DFT results

A Ga atom (neighbours O at 1.80, 1.81 and 1.84 Å; H at 1.70 Å; nearest metal Zn at 3.02 Å; 1.7 Å from the defect) at an O vacancy holding one H (charge -1; as H on metal; the missing O was bonded to 1 In, 1 Ga and 2 Zn; nearest metals Ga at 1.9 Å, Zn at 2.1 Å, In at 2.3 Å, Ga at 2.4 Å and Zn at 2.5 Å) in a-InGaZnO4 (cooling rate 270 K/ps) was studied in HSE06 on r2SCAN geometries (remark: such values missed their lab check; a learned potential made the glass; metals trap two of the electrons, and in HSE06 such forms are almost never as stable as charge +1), where its quadrupole coupling C_Q of ⁷¹Ga equals 16.2 MHz and its field-gradient asymmetry η equals 0.84. The etch step (*O)2Si(CH3)2 + H2O(g) → (*O)Si(CH3)2(OH) + *OH (H2O breaking the Si-O back bond) on amorphous SiO2 with 4.1 × 10¹⁴ Si-CH3 groups/cm² (Si site with initial bond lengths Si-O 1.64, 1.65 Å and Si-C 1.84, 1.85 Å, breaking the 1.64 Å bond, 1.45 nm² cell) was studied in transition-state theory on RPBE//r2SCAN+rVV10 (remark: r2SCAN+rVV10 missed its lab check on barriers; a higher saddle may lie on the way; may include the release of crowding strain; one patch of a glass that a learned potential made; one site of one small amorphous model), where its log10 of the rate of crossing the barrier in s⁻¹ (from the gas at 1 Torr, per free site, 25 °C) equals -22.5, its log10 of the rate of crossing the barrier in s⁻¹ (from the gas at 1 Torr, per free site, 250 °C) equals -11.9 and its log10 of the rate of crossing the barrier in s⁻¹ (from the gas at 1 Torr, per free site, 600 °C) equals -6.1.